Calculated properties

pristine W(110), reaction AlMe3 → C3H8Al* + H* (by C-H scission; AlMe3 = trimethylaluminium) at a full inhibitor layer of bis(dimethylamino)dimethylsilane (bound by SiMe2(NMe2)2 → SiC4H12N* + C2H6N*; 1.3 per nm²), 10 Pa gas pressure, 1.48 nm² cell by transition-state theory on optB88-vdW//r2SCAN+rVV10 (remark: not checked against measurements; a higher saddle may lie on the way; from a constrained structure, not a true saddle; the top may be a constrained point on the way into the layer; with estimated vibrations) → log10 k_fwd (k_fwd in s⁻¹, adsorbed reactant) at 250 °C 0.0
amorphous HfO2 with 6.7 OH per nm², reaction Hf(NMe2)4 → HfC8H24N4(H)* (in which the surface's O-H bond parts, with what it took from the surface in brackets; Hf(NMe2)4 = tetrakis(dimethylamido)hafnium) at a full inhibitor layer of 1-hexyne (bound by BuCCH + OH* → C6H9* + H2O; 5.0 per nm²), 1.19 nm² cell by r2SCAN+rVV10 (remark: an unconfirmed saddle; one patch of a glass that a learned potential made; the inhibitors move aside, over an unknown barrier) → Bader charge on the reacting O atom in the transition state -1.33 e, Bader charge on the reacting H atom in the transition state 0.56 e, Bader charge on the reacting N atom in the transition state -1.20 e
TiN(111), with a full layer of O in the places of the next N, and H on one O in three, reaction O-H* + MoO2(acac)2 → O-MoO2(acac)* + Hacac (MoO2(acac)2 = bis(acetylacetonato)dioxomolybdenum), 1.62 nm² cell by rev-vdW-DF2//r2SCAN+rVV10 (remark: r2SCAN+rVV10 missed its lab check on barriers; a structure isn't fully relaxed; other bonds change too; the path was followed in a higher electronic state) → transition-state energy relative to the separated reactants 0.14 eV
pristine Ru(0001), reaction RuO4 → RuO3* + O* at a full inhibitor layer of 1-octanethiol (bound by OctSH → C8H17S* + ½ H2; 5.7 per nm²), less one molecule per cell,, 10 Pa gas pressure, 1.57 nm² cell by transition-state theory on r2SCAN+rVV10 (remark: not checked against measurements; from a constrained structure, not a true saddle; the product can fall back, so it assumes a further step that takes 1 s; the reference layer relaxed to a lower form; with estimated vibrations) → log10 of the net turnover frequency in s⁻¹ at 150 °C, neglecting competing reactions 2.8, log10 of the net turnover frequency in s⁻¹ at 250 °C, neglecting competing reactions 2.4, log10 of the net turnover frequency in s⁻¹ at 350 °C, neglecting competing reactions 2.1
a-SiO2 with an OH site density of 4.1 sites/nm², reaction [C7H5O2]* + MoO2Cl2 → Cl* + [C7H5O2]MoO2Cl at a full inhibitor layer of benzoic acid (bound by PhCOOH + OH* → C7H5O2* + H2O; 3.4 per nm²), less one molecule per cell,, 1.45 nm² supercell by rev-vdW-DF2//r2SCAN+rVV10 (remark: not checked against measurements; a higher saddle may lie on the way; from a constrained structure, not a true saddle; one patch of a glass that a learned potential made; the slab has a lower form) → transition-state energy relative to the separated reactants 0.47 eV, activation energy E_a referenced to the adsorbed state 1.26 eV
pristine Cu(111), reaction Ru(tmm)(CO)3 → Ru(tmm)(CO)2* + CO* (Ru(tmm)(CO)3 = tricarbonyl(trimethylenemethane)ruthenium) at a full inhibitor layer of CF3COOH (bound by CF3COOH → C2O2F3* + ½ H2; 6.1 per nm²), less one molecule per cell,, 10 Pa gas pressure, 1.48 nm² cell by transition-state theory on r2SCAN+rVV10 (remark: not checked against measurements; a surface atom is drawn up, over an unknown barrier; an unconfirmed saddle; the inhibitors move aside, over an unknown barrier; with estimated vibrations) → log10(ν / s⁻¹) of the reaction out of the adsorbed state at 250 °C 12.6, log10 k_fwd (k_fwd in s⁻¹, adsorbed reactant) at 250 °C -8.7